According to r2SCAN+rVV10, In3ErDy2Te6 [C2/m, monoclinic] has a nearest-neighbour Er–Te distance of 3.06 angstrom, a nearest-neighbour Dy–Te distance of 3.08 angstrom and a nearest-neighbour In–Te distance of 3.37 angstrom. At the r2SCAN meta-GGA level, SrLaCu2O5 [P4/mmm] shows a nearest-neighbour Cu–O distance of 1.94 angstrom, a nearest-neighbour La–O distance of 2.50 angstrom and a nearest-neighbour Sr–O distance of 2.74 angstrom. According to r2SCAN meta-GGA, BiIn8Mg2 [P4/mmm, tetragonal] has a nearest-neighbour Mg–In distance of 3.21 angstrom, a NN In–In separation of 3.22 angstrom and a nearest-neighbour In–Bi distance of 3.26 angstrom. According to r2SCAN meta-GGA, tetragonal Tl2201 has a nearest-neighbour Cu–O distance of 1.93 angstrom, a nearest-neighbour Tl–O distance of 1.99 angstrom and a nearest-neighbour Ba–O distance of 2.71 angstrom. According to r2SCAN meta-GGA, Zr2Sb [C2/m, monoclinic] has a NN Zr–Zr separation of 2.89 angstrom and a nearest-neighbour Zr–Sb distance of 2.94 angstrom. According to r2SCAN+rVV10, DyKSe2 [R-3m, rhombohedral] has a nearest-neighbour Dy–Se distance of 2.87 angstrom and a nearest-neighbour K–Se distance of 3.27 angstrom. According to r2SCAN meta-GGA, Ti2ScNa3Se6 [C2/m, monoclinic] has a nearest-neighbour Ti–Se distance of 2.62 angstrom, a nearest-neighbour Sc–Se distance of 2.70 angstrom and a nearest-neighbour Na–Se distance of 2.94 angstrom. According to r2SCAN meta-GGA, HfMoMn [Imma] has a NN Mo–Mo separation of 2.55 angstrom, a nearest-neighbour Mo–Mn distance of 2.60 angstrom and a nearest-neighbour Hf–Mn distance of 3.02 angstrom. According to r2SCAN+U, CuBi2CaBa2F14 [C2/c, monoclinic] has a nearest-neighbour Cu–F distance of 1.89 angstrom, a nearest-neighbour Bi–F distance of 2.18 angstrom, a nearest-neighbour Ca–F distance of 2.23 angstrom and a nearest-neighbour Ba–F distance of 2.59 angstrom. According to r2SCAN+rVV10, ZnN4H8Cl2 [C2/m] has a nearest-neighbour N–H distance of 1.02 angstrom, a nearest-neighbour Zn–N distance of 2.15 angstrom and a nearest-neighbour H–Cl distance of 2.39 angstrom. According to r2SCAN meta-GGA, YAgIn [P-62m] has a nearest-neighbour Ag–In distance of 2.84 angstrom and a nearest-neighbour Y–Ag distance of 3.09 angstrom. According to r2SCAN meta-GGA, Am6NiSi2S14 [P3, trigonal] has a nearest-neighbour Si–S distance of 2.08 angstrom, a nearest-neighbour Ni–S distance of 2.48 angstrom and a nearest-neighbour Am–S distance of 2.74 angstrom. According to r2SCAN+rVV10, LaBaSe2 [R-3m, rhombohedral] has a nearest-neighbour La–Se distance of 3.06 angstrom and a nearest-neighbour Ba–Se distance of 3.25 angstrom. At the r2SCAN meta-GGA level, Al4PtIrCa2 [Amm2, orthorhombic] shows a nearest-neighbour Ir–Al distance of 2.51 angstrom, a nearest-neighbour Pt–Al distance of 2.55 angstrom, a nearest-neighbour Ca–Ir distance of 2.89 angstrom and a nearest-neighbour Ca–Pt distance of 2.91 angstrom. According to r2SCAN+rVV10, C5H10N2O7P2 [P-1, triclinic] has a nearest-neighbour H–O distance of 0.99 angstrom, a nearest-neighbour H–N distance of 1.04 angstrom, a nearest-neighbour C–H distance of 1.08 angstrom, a nearest-neighbour C–N distance of 1.33 angstrom, a nearest-neighbour C–O distance of 1.42 angstrom and a nearest-neighbour P–O distance of 1.49 angstrom. According to r2SCAN meta-GGA, Hg3Ce [P63/mmc, hexagonal] has a NN Hg–Hg separation of 3.15 angstrom and a nearest-neighbour Ce–Hg distance of 3.23 angstrom. At the r2SCAN meta-GGA level, VTaCuS4 [Imma, orthorhombic] shows a nearest-neighbour Cu–S distance of 2.23 angstrom, a nearest-neighbour Ta–S distance of 2.44 angstrom and a nearest-neighbour V–S distance of 2.45 angstrom. At the r2SCAN meta-GGA level, Ru5Mg2SiP2 [P4/mbm, tetragonal] shows a nearest-neighbour Ru–P distance of 2.28 angstrom, a nearest-neighbour Ru–Si distance of 2.55 angstrom and a nearest-neighbour Mg–P distance of 2.68 angstrom. At the r2SCAN meta-GGA level, PdNi3Ti2ZrAs4 [Pm, monoclinic] shows a nearest-neighbour Ni–As distance of 2.31 angstrom, a nearest-neighbour Pd–As distance of 2.46 angstrom, a nearest-neighbour Zr–As distance of 2.60 angstrom and a nearest-neighbour Ti–As distance of 2.61 angstrom. According to r2SCAN meta-GGA, NpIn3 [Pm-3m] has a nearest-neighbour Np–In distance of 3.28 angstrom. At the r2SCAN meta-GGA level, GaPt7Ge2 [I4/mmm, tetragonal] shows a nearest-neighbour Pt–Ge distance of 2.51 angstrom, a nearest-neighbour Pt–Ga distance of 2.78 angstrom and a NN Pt–Pt separation of 2.78 angstrom. At the r2SCAN+rVV10 level, C18H17NO [P-1, triclinic] shows a nearest-neighbour C–H distance of 1.08 angstrom, a nearest-neighbour C–O distance of 1.23 angstrom, a NN C–C separation of 1.34 angstrom and a nearest-neighbour C–N distance of 1.37 angstrom. At the r2SCAN meta-GGA level, Al3Ir2NiZrHf2 [Amm2, orthorhombic] shows a nearest-neighbour Ni–Al distance of 2.44 angstrom, a nearest-neighbour Ir–Al distance of 2.71 angstrom, a nearest-neighbour Hf–Ir distance of 2.75 angstrom and a nearest-neighbour Zr–Ir distance of 2.77 angstrom. At the r2SCAN+rVV10 level, AmNa3Br6 [R3, rhombohedral] shows a nearest-neighbour Am–Br distance of 2.86 angstrom and a nearest-neighbour Na–Br distance of 2.89 angstrom.